AgCo2CrSe4 (C2/m) by r²SCAN => magnetization M 0.00 μ_B/atom